compound, space group, system, experiment, method, formation enthalpy [eV/atom]
lanthanum bismuth antimonide (La5Bi2Sb2), C2/m, -, -, r²SCAN+rVV10, -1.15
hafnium manganese antimonide (Hf5MnSb2), I4/mcm, -, -, r2SCAN, -0.45
cesium gold chloride (Cs4AuCl), P2/m, -, -, r²SCAN+rVV10, -0.83
Ga2GeO5, Cmcm, -, -, r2SCAN, -1.93
CdZnS2, P-4m2, -, -, r2SCAN, -0.88
potassium indium phosphide (K3InP2), Ibam, -, -, HSE06, -0.45
Al2Te4O11, P21, no spin, -, r²SCANh, -1.72
Er-Ni-Cu-Al compound Er3NiCu2Al3, P-62m, -, -, r2SCAN, -0.56
palladium osmium selenide (Pd15OsSe32), P-1, -, -, r2SCAN, -0.28
hafnium aluminum carbide (Hf2Al3C4), P6_3/mmc, -, -, LDA, -0.56
Sr3Ca2Bi3, P63/mcm, -, -, r²SCAN+rVV10, -1.06
tantalum niobium oxide (TaNbO4), I4_1, -, -, r2SCAN, -2.83
PdSi, P4/nmm, -, PdSi (Pnma): formation enthalpy = -57.8 kJ/mol, r2SCAN, -0.45
Ca2AuSn, P4/mmm, -, -, r2SCAN, -0.78
inverse spinel MgGa2O4, Imma, -, -, r2SCAN, -2.39
SrFeSbO5, P-1, -, -, r2SCAN, -2.12